Compound; Case; Theory; Remark; Result
nitrided SiO2/4H-SiC(11-20); "Si atom (bonded to 1 O at 1.61 Å, 2 N at 1.72 to 1.87 Å and 1 C at 1.86 Å; 2.0 Å from the defect's centre; 0.7 Å into the 4H-SiC from the interface) at interstitial H (charge +1; 1.9 Å into the 4H-SiC from the interface) in a stack"; PBEsol ΔSCF on HSE06 geometries; "atoms' shifts narrowly missed their lab check; one small model of the interface; the frozen core made Si's shifts 12% too large in test molecules"; "Si 2p core-level shift relative to the same atom in the defect-free structure 1.05 eV; Si 2p binding-energy shift excluding final-state screening, vs. the same atom with no defect 1.09 eV; final-state relaxation contribution to the Si 2p BE shift vs. the same atom with no defect -0.04 eV"
(001)-oriented monoclinic HfO2 on amorphous SiO2; "Si atom (bonded to 3 O at 1.55 Å; 2.1 Å from the defect's centre; 6.0 Å into the amorphous SiO2 from the interface) at an O vacancy (charge +2; 6.2 Å into the amorphous SiO2 from the interface) in a stack"; HSE06 ΔSCF; "atoms' shifts narrowly missed their lab check; one small model of the interface; includes a wider rearrangement of the stack; atoms move off their sites; the frozen core made Si's shifts 12% too large in test molecules; not converged with the cell's size"; Si 2p core-level shift relative to the same atom in the defect-free structure 2.59 eV
SiO2 on Si0.75Ge0.25(001) strained to Si; "Si atom (bonded to 3 O at 1.63 to 1.65 Å and 1 Si at 2.47 Å; 1.4 Å from the defect's centre; 5.9 Å into the amorphous SiO2 from the other interface) at an O vacancy (charge 0; 5.6 Å into the amorphous SiO2 from the interface) in a stack"; r2SCAN ΔSCF on HSE06 geometries; "atoms' shifts narrowly missed their lab check; one small model of the interface; the alloy is an ordered stand-in; the frozen core made Si's shifts 12% too large in test molecules; includes this model's interface dipole"; Si 2p core-level shift (CLS) from the mean binding energy inside the Si0.75Ge0.25 in the absence of the defect 3.64 eV
HfO2/SiO2 gate stack on Si(110); "Si atom (bonded to 4 O at 1.60 to 1.73 Å; 2.3 Å from the defect's centre; 1.1 Å into the amorphous SiO2 from the Si/SiO2 interface at the channel's lower face) at interstitial H (charge +1; 1.5 Å into the amorphous SiO2 from the Si/SiO2 interface at the channel's lower face) in a stack"; HSE06 ΔSCF; "atoms' shifts narrowly missed their lab check; one small model of the interface; the frozen core made Si's shifts 12% too large in test molecules"; Si 2p core-level shift relative to the same atom in the defect-free structure 1.12 eV
SiO2 film on the Si(110) substrate; "Si atom (bonded to 3 O at 1.62 to 1.65 Å and 1 Si at 2.43 Å; 1.4 Å from the defect's centre; 4.4 Å into the amorphous SiO2 from the interface) at an O vacancy (charge 0; 3.4 Å into the amorphous SiO2 from the interface) in a stack"; r2SCAN ΔSCF on HSE06 geometries; "atoms' shifts narrowly missed their lab check; one small model of the interface; the frozen core made Si's shifts 12% too large in test molecules"; Si 2p core-level shift relative to the same atom in the defect-free structure -0.68 eV
layer of (100)-oriented o-Hf0.5Zr0.5O2 with an amorphous SiO2 underlayer; "Si atom (bonded to 4 O at 1.56 to 1.87 Å; 1.6 Å from the defect's centre; 4.6 Å into the amorphous SiO2 from the interface) at an O vacancy (charge +2; 5.7 Å into the amorphous SiO2 from the interface) in a stack"; HSE06 ΔSCF; "atoms' shifts narrowly missed their lab check; one small model of the interface; the alloy is an ordered stand-in; includes a wider rearrangement of the stack; the frozen core made Si's shifts 12% too large in test molecules"; Si 2p core-level shift relative to the same atom in the defect-free structure 1.94 eV
CuAu-type InGaAs2; v_In–Si_In, In and Ga in alternate (001) planes (the real alloy is mostly random), charge -2, atom: Si with 4 As at 2.39 to 2.43 Å, part of the defect; PBEsol ΔSCF on r2SCAN geometries; "such values missed their lab check; one k-point can split like atoms by about 0.3 eV; the frozen core may make Si's shifts 10 to 20% too large"; Si 2p core-level binding energy shift relative to substitutional Si on the Ga site in charge state +1 -0.83 eV
HfO2/SiO2 on Si0.5Ge0.5(001) strained to Si; "Si atom (bonded to 1 O at 1.70 Å, 1 Si at 2.42 Å and 1 Ge at 2.47 Å; 0.0 Å from the defect's centre; at the Si0.5Ge0.5/SiO2 interface at the channel's lower face) at a Si dangling bond (backed by one Ge, one O and one Si) (charge -1; at the Si0.5Ge0.5/SiO2 interface at the channel's lower face) in a stack"; PBEsol ΔSCF on HSE06 geometries; "atoms' shifts narrowly missed their lab check; one small model of the interface; the alloy is an ordered stand-in; the frozen core made Si's shifts 12% too large in test molecules"; "Si 2p core-level shift (CLS) from the mean binding energy inside the Si0.5Ge0.5 in the absence of the defect -0.38 eV; Si 2p binding energy shift due to initial-state effects, relative to the line averaged over the Si0.5Ge0.5 interior before the defect is introduced -0.76 eV; final-state contribution to the Si 2p binding-energy shift relative to the mean line inside defect-free Si0.5Ge0.5 0.38 eV"